Computed values

According to a photovoltaic cell's simulation (drift-diffusion, with HSE06's gap and AMSET on r²SCAN's bands), MgCdGe2As2P2 [C2] (light: sun, lifetime: 1, gap: HSE06, bands: semilocal) has a cell efficiency in sunlight of 18.1 %, an open-circuit voltage in sunlight of 1.01 V, a short-circuit current per watt in sunlight of 217 mA/W and a fill factor in sunlight of 82 %.
According to a photovoltaic cell's simulation (drift-diffusion, with HSE06's gap and AMSET on r²SCAN's bands), MgHgZn2Te4 [I-42m] (light: sun, lifetime: 1, gap: HSE06, bands: semilocal) has a cell efficiency in sunlight of 18.7 %, an open-circuit voltage in sunlight of 0.99 V, a short-circuit current per watt in sunlight of 235 mA/W and a fill factor in sunlight of 81 %.
According to a photovoltaic cell's simulation (drift-diffusion, with HSE06's gap and AMSET on r²SCAN's bands), AgZn2InSe4 [I-42m] has a cell efficiency in sunlight of 19.1 %, a fill factor in sunlight of 78 %, a short-circuit current per watt in sunlight of 298 mA/W and an open-circuit voltage in sunlight of 0.82 V.
At the a photovoltaic cell's simulation (drift-diffusion, with HSE06's gap and AMSET on r²SCAN's bands) level, LiAlGe2As4 [I-4] (light: sun, lifetime: 1, gap: HSE06, bands: semilocal) shows a cell efficiency in sunlight of 12.8 %, an open-circuit voltage in sunlight of 0.61 V, a short-circuit current per watt in sunlight of 280 mA/W and a fill factor in sunlight of 75 %.